PET-OMat-S (machine-learned potential) gives Na2MoO3 [C2/m] (remark: doubtful: it relaxed to a cell whose proportions differ from the given one's by over 8%) a lowest optical phonon at the zone centre (negative if imaginary) of -425.6 cm⁻¹.

MACE-MPA-0 (machine-learned potential) predicts that CoCu intermetallic [No. 194] has a bulk modulus of 170 GPa.

PBE predicts that Ca$_2$AgInO$_4$ (calcium silver indium oxide) [No. 123] has a density of 4.356 g/cm³, a mean distance to the nearest neighbour of 2.176 Å, a lattice constant a of 4.052 Å, a lattice constant c of 8.518 Å and a mean distance from the Ca site to its 8 nearest neighbours of 2.774 Å.

BLYP predicts that Ti$_5$HfCN$_5$ [No. 8] (+0.5% uniaxial strain along [100]) has a computed band gap of 0.00 eV.

PBEsol gives FeZrN2Cl [F222] a formation energy of -0.63 eV per atom.

PBEsol predicts that Al4P3As [Pm] (+1.5% biaxial strain in the (100) plane) has a longest distance from Al to its first shell of neighbours of 2.477 Å and a strain normal to the (100) plane of -1.026 %.

PBE predicts that SnSi$_6$C$_7$ [No. 119] (+2% biaxial strain in the (001) plane) has an electron effective mass of 0.39 electron masses.

PBE gives TiCrSi4 [P2] a formation energy of -0.42 eV per atom.